{"formula": "Ga7AlSe5S3", "sg": "P3m1, No. 156", "case": "neutral sulfur vacancy defect (site 2 of 3), 48-atom cell", "xc": "HSE06+D3(BJ)", "computed widest DOS gap near the Fermi level EF [eV]": 0.938, "computed gap between the highest occupied and lowest unoccupied levels [eV]": 0.938}
{"formula": "Ru-Co-Al compound Ru2Co3Al5", "sg": "P4/mmm, No. 123", "case": "(110) surface, 8.2 Å film", "xc": "HSEsol", "work function [eV]": 4.75}
{"formula": "Sb2OSSe", "sg": "C2/m", "case": "neutral Se vacancy, 30-atom cell", "xc": "r2SCAN+D3(BJ)", "computed widest DOS gap near the Fermi level EF [eV]": 0.972, "computed gap between the highest occupied and lowest unoccupied levels [eV]": 0.972}
{"formula": "Sr4Ca3", "case": "(110) film, about 10 Å thick ({110} on the underlying cubic axes), with Ba for the outermost Ca", "xc": "HSE06", "work function [eV]": 2.54}
{"formula": "VCr3", "sg": "Cmcm", "case": "(001) surface, 6.0 Å film", "xc": "GGA-PBEsol", "work function [eV]": 4.94}
{"formula": "scheelite strontium tungstate", "case": "platinum-on-tungsten substitution, 25% Pt", "xc": "LDA", "total spin magnetic moment of the cell [μ_B]": 2, "largest on-site spin moment [μ_B]": 0.478}
{"formula": "Mg-Rh-Au-Ag compound Mg4RhAu2Ag", "sg": "R-3m, No. 166", "xc": "HSE06", "DOS within ~0.4 eV of EF [states/eV per atom]": 0.274}
{"formula": "KTlCdSnTe4", "sg": "I222, No. 23", "case": "(001) surface, 12.7 Å film", "xc": "HSE06", "valence band maximum below the vacuum level [eV]": 5.92}
{"formula": "platinum nickel silicide (Pt2Ni12Si7)", "sg": "P-6, No. 174", "xc": "HSE06", "remark": "doubtful: it relaxed to a cell whose proportions differ from the given one's by over 8%", "E_f [eV per atom]": -0.58}
{"formula": "disodium cyanamide", "sg": "C2/m, No. 12", "xc": "GGA-PBEsol", "volume [A^3/atom]": 12.9}
{"formula": "perovskite NaCoF3", "case": "(100) surface, 5.6 Å film", "xc": "GGA-PBEsol", "remark": "not the ground state", "conduction band minimum below the vacuum level [eV]": 4.39}
{"formula": "La-Pd-Ni compound La4PdNi", "sg": "P4/mcc, No. 124", "case": "(101) surface, 9.5 Å film", "xc": "r²SCAN", "work function [eV]": 2.74}
{"formula": "calcium lanthanum aluminum silicide (CaLaAl2Si2)", "sg": "P-3m1, No. 164", "case": "zirconium-on-calcium substitution, 1 in 4", "xc": "r²SCAN", "substitutional energy [eV]": 0.16}
{"formula": "ordered Ge0.25Si0.75", "sg": "P3m1, No. 156", "case": "boron-on-silicon substitution (site 3 of 6), 1 in 24", "xc": "HSE06", "computed gap between the highest occupied and lowest unoccupied levels [eV]": 0.000}
{"formula": "Rb3OI", "sg": "P63/mmc, No. 194", "xc": "GGA-PBEsol", "computed E_gap [eV]": 1.03}
{"formula": "barium copper oxide (Ba2Cu3O5)", "sg": "Cmmm, No. 65", "case": "(100) surface, 4.0 Å film", "xc": "LDA", "work function [eV]": 4.03}
{"formula": "hafnium tantalum tungsten silicide (HfTaW2Si2)", "sg": "Fmm2, No. 42", "case": "neutral hafnium vacancy defect, 36-atom cell, from the pure elements", "xc": "LDA", "remark": "doubtful: it includes the strain energy of another functional's geometry", "E_f [eV]": 3.17}
{"formula": "orthorhombic magnesium silicon nitride", "case": "platinum-on-silicon substitution, 1 in 8", "xc": "PBEsol+U", "total spin magnetic moment of the cell [μ_B]": 1.999, "largest on-site spin moment [μ_B]": 0.780}
{"formula": "yttrium palladium antimonide (YPd2Sb)", "sg": "P63/mmc, No. 194", "case": "(11-20) surface, 11.3 Å film", "xc": "vdW-DF2", "remark": "doubtful: it includes the strain energy of another functional's geometry", "E_surf [J m-2]": 0.75}
{"formula": "Ta2WSe4Te2", "sg": "P3m1, No. 156", "xc": "HISS", "DOS within ~0.4 eV of EF [states/eV per atom]": 0.434}
{"formula": "Ni-Cu-Al compound Ni2Cu2Al3", "sg": "R3m, No. 160", "xc": "PBEsol+DMFT", "largest screened d-shell local moment in the paramagnetic phase [μ_B]": 0.101, "maximum instantaneous local moment of a d shell [μ_B]": 0.971, "QP mass enhancement": 1.255}
{"formula": "Sr2ScSbO6", "sg": "P21/c", "case": "(010) surface, 8.5 Å film", "xc": "WC", "conduction band minimum below the vacuum level [eV]": 3.47}
{"formula": "RbLiSnBr3Cl3", "sg": "P1, No. 1", "xc": "WC", "remark": "doubtful: it includes the strain energy of another functional's geometry", "excess enthalpy over a mechanical mixture of P312 RbLiSnCl6 and P312 RbLiSnBr6 [meV atom⁻¹]": 0.484}
{"formula": "W-Fe-Zn compound WFe4Zn", "sg": "F-43m, No. 216", "case": "neutral iron vacancy defect, 24-atom cell, from the pure elements", "xc": "OFR2", "remark": "doubtful: it includes the strain energy of another functional's geometry", "E_f [eV]": 2.04}